First-principles data

HfO₂:Y (Pca2₁, 12.5% cation-site substitution, 3.12% of O sites vacant for charge balance), cell relaxed to zero stress, single Hf₂₈Y₄O₆₂ SQS, lowest-energy polarization inversion path found with no imposed uniformity, 32 f.u. | r2SCAN+rVV10 | transition-state cell volume normalized per cation site 33.81 Å³ | theoretical electronic band gap (at the transition state) 4.5 eV
Y,Ga-codoped polar orthorhombic (Pca2_1) ZrO₂ with Y on 6.25% and Ga on 6.25% of the cation sites and compensating vacancies on 3.12% of the O sites, cell relaxed to zero stress, single Zr₂₈Y₂Ga₂O₆₂ SQS, lowest-energy polarization inversion path found with no imposed uniformity, 32 f.u. | r2SCAN+rVV10 | transition-state cell volume normalized per cation site 33.90 Å³ | theoretical electronic band gap (at the transition state) 3.7 eV
ZrO₂ (Pca2₁) doped with Sn at 18.8% of the cation sublattice, zero external stress, random alloy modelled by one Zr₂₆Sn₆O₆₄ SQS | r2SCAN+rVV10 | volume per cation 34.06 Å³ | d_polar, anion average, referenced to fluorite sites 0.246 Å
wurtzite AlN with 8.33% Lu on the cation sublattice, (0001) film, ε_xx = ε_yy = -2%, single SQS cell (Al₄₄Lu₄N₄₈) | r2SCAN+rVV10 | volume per cation 21.04 Å³ | c/a ratio 1.642 | mean internal coordinate u 0.3777 | (σ_xx + σ_yy)/2 with z along the plane normal, tensile positive -9.2 GPa
wurtzite GaN with Zn on 8.33% of the cation sites and Ti on 8.33% of the cation sites, stress-free, one quasi-random Ga40Zn4Ti4N48 cell | r2SCAN+rVV10 | volume per cation 22.88 Å³ | c/a ratio 1.619 | mean internal coordinate u 0.3782
HfO₂ (Pca2₁) doped with Ce at 6.25% of the cation sublattice, in-plane lattice fixed to the polar phase's (111) plane at +3% biaxial strain, most stable orientation of this phase, one Hf₃₀Ce₂O₆₄ special quasirandom structure | r2SCAN+rVV10 | volume per cation 34.81 Å³ | (σ_xx + σ_yy)/2 with z along the plane normal, tensile positive 9.3 GPa
La,Al-codoped polar orthorhombic (Pca2_1) HfO₂ with La on 6.25% and Al on 6.25% of the cation sites and compensating vacancies on 3.12% of the O sites, zero external stress, one special quasi-random Hf₂₈La₂Al₂O₆₂ cell, domain-wall-free switching with interchange of the spacer and polar layers | r2SCAN+rVV10 (remark: the polar phase is strongly distorted; includes an atom's hop to another site) | transition-state cell volume normalized per cation site 33.45 Å³ | theoretical electronic band gap (at the transition state) 4.7 eV
Sc-substituted polar orthorhombic ZrO₂ with Sc on 6.25% of cation sites, having compensating vacancies on 1.56% and uncompensated vacancies on 3.12% of its O sites, zero external stress, random alloy modelled by one Zr₃₀Sc₂O₆₁ SQS | r2SCAN+rVV10 | volume per cation 33.77 Å³ | d_polar, anion average, referenced to fluorite sites 0.276 Å
tetragonal P42/nmc HfO₂ with Al substituting 6.25% of the cation sites and charge-compensating vacancies on 1.56% of the O sites, in-plane lattice fixed to the polar phase's (111) plane at 0% biaxial strain, most stable orientation of this phase, one Hf₃₀Al₂O₆₃ special quasirandom structure | r2SCAN+rVV10 (remark: the tetragonal cell is distorted, and is tetragonal only on average) | volume per cation 33.08 Å³ | (σ_xx + σ_yy)/2 with z along the plane normal, tensile positive 1.2 GPa
Pca2₁ HfO₂ with In on 12.5% and Ta on 12.5% of the cation sites, zero external stress, random alloy modelled by one Hf₂₄In₄Ta₄O₆₄ SQS | r2SCAN+rVV10 | volume per cation 33.07 Å³ | d_polar, anion average, referenced to fluorite sites 0.283 Å
HfO₂ (Pca2₁) doped with Si at 6.25% of the cation sublattice, biaxially strained (-3%) (001) film, single Hf₃₀Si₂O₆₄ SQS, coherent polarization reversal by exchange of the polar and nonpolar spacer layers | r2SCAN+rVV10 | transition-state cell volume normalized per cation site 31.49 Å³ | theoretical electronic band gap (at the transition state) 4.9 eV
HfO₂:La (Pca2₁, 6.25% cation-site substitution, 1.56% of O sites vacant for charge balance), (001) film, ε_xx = ε_yy = +2%, single SQS cell (Hf₃₀La₂O₆₃) | r2SCAN+rVV10 | volume per cation 34.75 Å³ | d_polar, anion average, referenced to fluorite sites 0.252 Å | (σ_xx + σ_yy)/2 with z along the plane normal, tensile positive 7.7 GPa
Mg-doped monoclinic ZrO₂ (P21/c) with Mg on 6.25% of cation sites and charge-compensating vacancies on 3.12% of O sites, in-plane lattice fixed to the polar phase's (111) plane at +2% biaxial strain, most stable orientation of this phase, one Zr₃₀Mg₂O₆₂ special quasirandom structure | r2SCAN+rVV10 | volume per cation 33.97 Å³ | (σ_xx + σ_yy)/2 with z along the plane normal, tensile positive -1.7 GPa
ZrO₂:Al (Pca2₁, 6.25% cation-site substitution, 1.56% of O sites vacant for charge balance), biaxially strained (+1%) (111) film, single Zr₃₀Al₂O₆₃ SQS, coherent polarization reversal by exchange of the polar and nonpolar spacer layers | r2SCAN+rVV10 | transition-state cell volume normalized per cation site 34.02 Å³ | theoretical electronic band gap (at the transition state) 4.1 eV
wurtzite Al₀.₆₇Sc₀.₃₃N with 12.5% Y on the cation sublattice, cell relaxed to zero stress, single Al₂₆Sc₁₆Y₆N₄₈ SQS, lowest-energy polarization inversion path found with no imposed uniformity, 48 f.u. | r2SCAN+rVV10 | transition-state cell volume normalized per cation site 24.59 Å³ | saddle-point c/a ratio 1.437 | theoretical electronic band gap (at the transition state) 2.5 eV
antipolar o-ZrO₂ (Pbca) with 12.5% Ga cation substitution compensated by 3.12% vacancies on the O sublattice, zero external stress, random alloy modelled by one Zr₂₈Ga₄O₆₂ SQS | r2SCAN+rVV10 | volume per cation 33.11 Å³
Hf₀.₅Zr₀.₅O₂ (T phase, P42/nmc symmetry), in-plane lattice fixed to the polar phase's (001) plane at +1% biaxial strain, most stable orientation of this phase, one Hf₁₆Zr₁₆O₆₄ special quasirandom structure | r2SCAN+rVV10 | volume per cation 34.02 Å³ | (σ_xx + σ_yy)/2 with z along the plane normal, tensile positive 4.7 GPa
Ge:HfO₂ in the non-polar Pbcn phase, 25% Ge on cation sites, zero external stress, random alloy modelled by one Hf₂₄Ge₈O₆₄ SQS | r2SCAN+rVV10 | volume per cation 33.80 Å³
zincblende Al₀.₈₃Sc₀.₁₇N with 16.7% Gd cation substitution, zero external stress, random alloy modelled by one Al₃₂Sc₈Gd₈N₄₈ SQS | r2SCAN+rVV10 | volume per cation 24.38 Å³
tetragonal P42/nmc ZrO₂ with Y substituting 6.25% of the cation sites and charge-compensating vacancies on 1.56% of the O sites, in-plane lattice fixed to the polar phase's (001) plane at +1% biaxial strain, most stable orientation of this phase, one Zr₃₀Y₂O₆₃ special quasirandom structure | r2SCAN+rVV10 | volume per cation 34.67 Å³ | (σ_xx + σ_yy)/2 with z along the plane normal, tensile positive 5.5 GPa
Hf₀.₅Zr₀.₅O₂:Ga (Pca2₁, 6.25% cation-site substitution, 1.56% of O sites vacant for charge balance), (001) film, biaxial strain ε = -3%, one Hf₁₅Zr₁₅Ga₂O₆₃ quasirandom cell, lowest-lying unconstrained +P to −P path found, 32 f.u. | r2SCAN+rVV10 | transition-state cell volume normalized per cation site 32.01 Å³ | theoretical electronic band gap (at the transition state) 4.0 eV
layered hexagonal AlN (layers constrained to be planar) with 16.7% of the cations replaced by La atoms that fill adjacent basal planes one after another, variable-cell relaxation to zero stress, Al₄₀La₈N₄₈ supercell | r2SCAN+rVV10 | volume per cation 23.58 Å³ | c/a ratio 1.314
Hf₀.₅Zr₀.₅O₂ (Pca2₁) doped with Ce at 6.25% of the cation sublattice, (001)-oriented film at -3% epitaxial strain, biaxial, one Hf₁₅Zr₁₅Ce₂O₆₄ special quasirandom structure, uniform switching through the t-phase | r2SCAN+rVV10 | transition-state cell volume normalized per cation site 32.61 Å³ | theoretical electronic band gap (at the transition state) 2.7 eV
Si-doped tetragonal ZrO₂ (P42/nmc) with 3.12% of the cation sites substituted, zero external stress, random alloy modelled by one Zr₃₁SiO₆₄ SQS | r2SCAN+rVV10 | volume per cation 33.41 Å³